Simulation summary

[Ce(C2HO4)(H2O)7]²⁺(aq), capped square antiprismatic, doublet, ligand bound by 2 carboxyl O, protonated at carboxyl O; ligand, in any protonation state: oxalate by B3LYP-D4/C-PCM with 12 explicit outer waters → mean bond length from Ce to the ligand's carboxyl O 2.694 Å, mean bond length from Ce to water 2.604 Å, number of hydrogen bonds donated to the outer waters 14, number of hydrogen bonds accepted from the outer waters 6